Task: estimate the transition-state theory on HSE06-D3(BJ)//r2SCAN+rVV10 result for the etch step (*O)3Si(CH3) + HF(g) + H2O(g) → (*O)2SiF(CH3) + *OH + H2O(g) (HF breaking the Si-O back bond, with H2O as the proton's relay) on amorphous SiO2 with 4.1 Si-CH3 per nm² (at the Si that starts bonded to O at 1.62, O at 1.64, O at 1.67 and C at 1.85 Å, whose 1.62 Å bond breaks, 1.45 nm² cell) (remark: r2SCAN+rVV10 missed its lab check on barriers; may include the release of crowding strain; one patch of a glass that a learned potential made; one site of one small amorphous model).
Answer: log10 of the rate constant of crossing the barrier in s⁻¹ (from the adsorbed state, 25 °C) -5.7, log10 of the rate constant of crossing the barrier in s⁻¹ (from the adsorbed state, 250 °C) 1.3 and log10 of the rate constant of crossing the barrier in s⁻¹ (from the adsorbed state, 600 °C) 5.0